According to HSE06+D3(BJ), Bi3SbSeTe5 (Cm) (remark: doubtful: it includes the strain energy of another functional's geometry) has a mixing enthalpy with respect to C2/m Sb4SeTe5 and C2/m Bi4SeTe5 of 3.985 meV/atom.